gaseous GeF4(PMe3)⁺, doublet, in loosely held pieces, cation of: tetrafluoro(trimethylphosphine)germanium by ωB97X-D3(BJ) => smallest Ge–F separation 1.684 angstrom, distance between the germanium and phosphorus atoms 3.896 angstrom
gaseous GeF4(PMe3)⁻, doublet, in loosely held pieces, anion of: tetrafluoro(trimethylphosphine)germanium by ωB97X-D3(BJ) => smallest Ge–F separation 1.772 angstrom, distance between the germanium and phosphorus atoms 5.004 angstrom
gaseous GeF4(PMe3) by PBE0-D3(BJ) => shortest Ge-F bond length (center to ligand) 1.721 angstrom, d<sub>max</sub>(Ge-F), center to ligand 1.747 angstrom, r(Ge-P) between the central atom and the ligand 2.422 angstrom, partial charge on the central Ge from IAO population analysis 1.75 e, net atomic charge of the central germanium atom by Bader partitioning 2.55 e
gaseous GeF4(thf)⁺, doublet, in loosely held pieces, cation of: tetrafluoro(tetrahydrofuran)germanium by ωB97X-D3(BJ) => smallest Ge–F separation 1.684 angstrom, distance between the germanium and oxygen atoms 4.121 angstrom